DFT results

Compound; Space group; Case; Functional; Remark; Result
monoclinic hafnium oxide; -; Ni_Hf center, charge -2, spin 1, about C1 symmetry, nucleus: O with 3 Hf at 2.10 to 2.19 Å and 1 Ni at 2.20 Å, 2.2 Å from the atom with the most spin; DFT-HSE06; -; "smallest-magnitude principal value of the ¹⁷O hyperfine tensor -12.3 MHz; oxygen-17 hyperfine interaction tensor eigenvalue with the middle absolute value -12.3 MHz; largest-magnitude principal value of the ¹⁷O hyperfine tensor -21.3 MHz; core-polarization contribution to the ¹⁷O isotropic hyperfine coupling constant 1.62 MHz"
the gas-phase dissociative ionization e⁻ + AlH(NMe2)2 → AlH(NMe2)⁺ + NMe2 + 2 e⁻; -; -; PBE0-D3(BJ)//ωB97X-D3(BJ); not checked against measurements; thermochemical threshold at 0 K 10.45 eV
gaseous OsO⁺; -; sextet, cation of: osmium monoxide; ωB97X-D3(BJ); a ground state's spin is unsure; "zero-point vibrational energy 0.060 eV; ωe 969 cm-1"
tetragonal polymorph of HfO2 (P42/nmc) with silicon replacing 6.25% of the host cations; -; coherent with the (001) plane of the polar phase at +2% biaxial strain, in its own most stable orientation, one SQS supercell (Hf30Si2O64); DFT (LDA); "the same calculation in r2SCAN+rVV10 missed its lab check; the tetragonal cell is distorted, and is tetragonal only on average"; excess energy over the monoclinic thin film 48.6 meV per formula unit
4H-silicon carbide; P6_3mc; N_i center, 4H polytype, neutral, 1 unpaired electron, 1e20 defects/cm³; r2SCAN + T-matrix and Boltzmann transport; "this method missed its lab check; leaves out scattering by the defect's spin or reorientation"; "average inverse phonon lifetime due to defects at 2 THz 0.20 ns⁻¹; average inverse phonon lifetime due to defects at 3 THz 1.3 ns⁻¹; average inverse phonon lifetime due to defects at 4 THz 5.9 ns⁻¹; average inverse phonon lifetime due to defects at 6 THz 110 ns⁻¹; average inverse phonon lifetime due to defects at 8 THz 120 ns⁻¹; average inverse phonon lifetime due to defects at 12 THz 80 ns⁻¹"
polar orthorhombic (Pca21) HfO2 with Y on 12.5% of the cation sites and compensating vacancies on 3.12% of the O sites; -; fully relaxed Hf28Y4O62 supercell, one special quasi-random structure; DFT-PBEsol; -; "lattice parameter a 5.239 Å; cell length b 5.055 Å; lattice parameter c 5.105 Å"
aqueous [Si(C2O4)2(OH)(H2O)]⁻; -; "octahedral, singlet, ligand bound by 4 carboxyl O; ligand, in any protonation state: oxalate"; ωB97M-V/SMD//B3LYP-D4 with no outer waters; -; "IAO charge on Si 1.86 e; mean intrinsic atomic orbital charge per oxalate ligand -1.29 e; hydroxide ligand IAO charge -0.53 e; total IAO partial charge of the H₂O ligand 0.25 e; most positive H atomic charge (IAO) 0.458 e"
O-precovered Ru(0001) (0.25 ML, hcp sites, 2×2); -; "C atom (bonded to 2 H and 2 C; one of 2 alike) of intact adsorbed BuSH, surface concentration Γ = 0.99 nm⁻²"; r2SCAN ΔSCF on r2SCAN+rVV10 geometries; "not checked against measurements; the hole is probably overscreened in this small cell"; "core-level C 1s binding-energy shift (relative to C bonded to 2 H and 2 C in gaseous BuSH, 1.52 and 1.53 Å from its heavy neighbours, after adding the adsorbate-free surface's work function) -0.71 eV; final-state (screening) part of the C 1s shift (relative to C bonded to 2 H and 2 C in gaseous BuSH, 1.52 and 1.53 Å from its heavy neighbours, after adding the adsorbate-free surface's work function) -1.66 eV"
H interstitial in amorphous In-Zn-O (In:Zn = 5:1); -; O-In2Zn2 sites, averaged; DFT-r2SCAN; "a learned potential made the glass; not checked against measurements"; relative site energy versus the average O site (q = +1) 0.02 eV
C on Si's site near the interface of nitrided SiO2 on the polar faces of 4H-SiC; -; 5.8 Å into the 4H-SiC from interface 1, the Si face, (0001), of 4H-SiC against nitrided SiO2, at a site bonded to 4 C; HISS; "one site in one model; the same calculation in HSE06 missed its lab check"; "effective U for charge state +1 0.58 eV; effective U for charge state 0 3.55 eV; effective U for charge state -1 0.04 eV"
aqueous half-reaction [Fe(C2H7O7P2)(OH)(H2O)4]⁺ + e⁻ ⇌ [Fe(C2H6O7P2)(H2O)4] + H2O; -; ligand, in any protonation state: 1-hydroxyethane-1,1-diphosphonate; ωB97M-V/C-PCM//B3LYP-D4 with no outer waters and a literature proton hydration energy; the same calculation in ωB97M-V/SMD missed its lab check; E⁰ vs. standard hydrogen electrode 1.67 V
bulk GaAs (F-43m) in which Si substitutes for 6.25% of the As (N_Si = 1.4×10²¹ cm⁻³); -; periodic dopants in the neutral charge state, lattice vectors of the r2SCAN-relaxed undoped host, spin-orbit effects omitted; HSE06 on r2SCAN geometries; not checked against measurements; "E_VBM − EF (pristine host, rigid bands, equal hole concentration) 0.354 eV; electronic density of states at EF from the undoped band structure, held rigid with the same number of valence band holes 6.2e+21 per eV per cm³"
beta-silicon nitride; -; Li_i center, in the q = +1 charge state; DFT-r2SCAN; -; Li-N bond length (6 nearest N atoms) 2.44 Å
gaseous GeMe3(OiPr); -; name: isopropoxytrimethylgermane; ωB97X-D3(BJ); -; "Hirshfeld partial charge on germanium 0.46 e; least positive partial charge on a single methyl ligand from Hirshfeld population analysis -0.09 e; maximum Hirshfeld charge on a single methyl ligand -0.07 e; Hirshfeld charge on the isopropoxide ligand -0.21 e"
P_Al substitutional defect at the Al3Sc(111)/Ru(0001) coincidence-lattice interface; -; substitutional Al site, distance to interface 1.0 Å, area per solute atom 0.87 nm², surface unit cell ratio 3:13, rotation angle 16.1°, Ru strain 2.7% and 2.7%; DFT-r2SCAN; "not checked against measurements; an idealized interface, with no sites tried inside the Ru"; bulk-to-segregation-site energy difference for the solute, substitutional in bulk Al3Sc as reference (negative = exothermic segregation) -0.88 eV
interstitial H near the interface of fully strained Si0.5Ge0.5 on Si(001); -; interface 1, 7.4 Å into the Si0.5Ge0.5, charge-dependent bonding: 1 Ge + 1 Si (q = +1), 1 Si (q = -1); DFT-r2SCAN; "one site in one model; a metastable level in HSE06; the same calculation in HSE06 missed its lab check"; trap energy ET − EV for the +1/0 transition, with respect to the Si0.5Ge0.5 valence band 0.25 eV
gas-phase protonolysis TS for TaF5 + HCOOH → Ta(HCOO)F4 + HF; -; on the singlet potential energy surface; ωB97X-D3(BJ); -; "length of the forming H–F bond 0.97 Å; Mayer bond index for the forming H-F bond 0.83"
reaction Rh(EtCp)(cod)* → Rh(cod)* + (EtCp)* on Rh(211); -; cod: 1,5-cyclooctadiene; rev-vdW-DF2; the barrier may be far too high, as the path may not begin at the reactant's lowest pose; "Rh–C distance in the transition state, breaking bond 2.27 Å; imaginary frequency of the transition state (magnitude, rigid slab) 146 cm-1; transition-state net Bader charge of the adsorbate -0.20 e; change in forward activation energy on including zero-point energy -0.06 eV"
InGaZnO4 (amorphous, low density, 5.53 g/cm³); -; "Ga atom (bonded to 4 O; 3.92 Å from the defect) at an O vacancy holding one H (charge -1; as H on metal; the missing O was bonded to 1 Ga and 3 Zn; nearest metals Zn at 2.0 Å, Ga at 2.2 Å, Zn at 2.5 Å, Zn at 2.5 Å and Zn at 2.7 Å)"; HSE06 on r2SCAN geometries; "such values missed their lab check; a learned potential made the glass; it may ionize in a larger cell; metals trap two of the electrons, and in HSE06 such forms are almost never as stable as charge +1"; ⁷¹Ga C_Q -15.1 MHz
amorphous SiO2 capacitor with Ru(0001) electrodes and 1.1 excess O atoms per nm²; -; "O atom (bonded to 2 Si at 1.59 to 1.62 Å with an angle of 161°; 5.0 Å into the amorphous SiO2 from the electrode's outer plane) in a stack"; LAK ΔSCF on r2SCAN geometries; "atoms' shifts narrowly missed their lab check; one small model of the interface; the oxide's binding energies are probably too high"; O 1s binding energy relative to the Fermi level, calibrated to one measured line 533.02 eV
Pt5SnP; P4/mmm; r2SCAN structure; DFT-HSE06; the lattice has imaginary phonons at 295 K in one or more functionals; average carrier speed at the Fermi level 7.23 ×10⁵ m/s
Mo–CH3C(O)CC(CH3)O bond cleavage in adsorbed Mo(CH3C(O)CC(CH3)O) on Mo(110), with both fragments staying adsorbed; -; -; harmonic transition-state theory on rev-vdW-DF2; this method missed its lab check on barriers; "log10 k_fwd (s⁻¹) at 200 °C 7.0; log10 k_fwd (s⁻¹) at 300 °C 8.0; log10 k_fwd (s⁻¹) at 400 °C 8.6; log10 of the reverse rate coefficient in s⁻¹ per surface site at 300 °C, for unit coverages of the reacting species 4.7"
polar Pca2₁ Hf0.5Zr0.5O2 with cation-site fractions of 6.25% La and 6.25% Ta; -; fully relaxed Hf14Zr14La2Ta2O64 supercell, one special quasi-random structure; DFT-PBEsol; -; "mean static dielectric constant at fixed strain 26.2; static dielectric constant along the long a axis at fixed strain 22.8; static dielectric constant along b at fixed strain 29.2; κ along the polar axis c (static, fixed strain) 26.6"
layered hexagonal (held flat) AlN with Ca on 8.33% of the cation sites and Zr on 8.33% of the cation sites; -; stress-free, one quasi-random Al40Ca4Zr4N48 cell; HSE06 on r2SCAN+rVV10 geometries; not checked against measurements; relative energy (wurtzite phase = 0) 191.0 meV per formula unit
C; Fd-3m; Ga on C's site; DFT-HSE06; not checked against measurements; spectral width of the emission at T = 300 K (e⁻ capture, initial q = 0) 0.43 eV
gaseous HfCl4(NMe3); -; name: tetrachloro(trimethylamine)hafnium; ωB97M-V//ωB97X-D3(BJ); -; "Hf 5d weight in the excess-electron MO of the relaxed anion 65 %; Cl 3p weight in the excess-electron MO of the relaxed anion 11 %; Hf 6s weight in the excess-electron MO of the relaxed anion 10 %; residual weight of the relaxed anion's extra-electron orbital after projecting out the occupied free-atom shells 13 %; root-mean-square (RMS) radius of the orbital occupied by the extra electron in the geometry-optimized anion 1.8 Å"
amorphous In-Ga-Zn oxide (In:Ga:Zn = 2:1:3); -; O atom (bonded to 3 In and 1 Ga at 1.85 to 2.39 Å), defect-free, quenched sample 1; r2SCAN with semicore states; "such values missed their lab check; a learned potential made the glass"; C_Q (e²qQ/h) of ¹⁷O -3.20 MHz
amorphous In-Ga-Zn-O (In:Ga:Zn = 2:1:2); -; 28 Zn atoms, defect-free, melt-quenched sample 1; DFT-r2SCAN; "not checked against measurements; a learned potential made the glass"; "site-to-site standard deviation of the initial-state zinc 1s core-level shift 0.19 eV; lowest Zn 1s binding energy relative to the mean over Zn atoms (initial state) -0.36 eV; highest initial-state Zn 1s core-level shift (CLS) with respect to the atoms' mean binding energy 0.32 eV"
wurtzite AlN co-doped with Ga (4.17% of cation sites) and La (4.17% of cation sites); -; stress-free, Al44Ga2La2N48 SQS supercell, one configuration, monodomain; DFT-r2SCAN; the same calculation in r2SCAN+rVV10 missed its lab check; "piezoelectric charge coefficient (d33) 5.3 pm/V; piezoelectric charge coefficient (d31) -2.2 pm/V; piezoelectric charge coefficient (d15) -3.8 pm/V; effective piezoelectric coefficient d33,f of a clamped film along c 3.97 pm/V"
cubic yttrium oxide; Ia-3; Se_O center; DD-RSH-CAM; this charge state isn't settled; "minimum Se–Y interatomic distance in charge state 0 2.54 Å; off-center displacement of Se (charge state 0) 0.52 Å; minimum Se–Y interatomic distance in charge state -1 2.56 Å; off-center displacement of Se (charge state -1) 0.51 Å; minimum Se–Y interatomic distance in charge state -2 2.56 Å; off-center displacement of Se (charge state -2) 0.49 Å"
h-boron nitride; P6_3/mmc; Ta_i center; DD-RSH-CAM; "a lower state may be missing; this method missed its lab check"; lower end of the stable charge-state range -1 e
zinc oxide; -; nearest-neighbor N_O–Cu_Zn pair, charge +2, spin 1, about Cs symmetry, nucleus: O with 1 Cu at 1.85 Å and 3 Zn at 1.96 to 2.00 Å, 2.99 Å from the atom with the most spin, mean of 2 alike; r2SCAN on HSE06 geometries; -; "¹⁷O quadrupole coupling constant -1.14 MHz; net unpaired spin inside the atomic Voronoi polyhedron 0.075 electrons"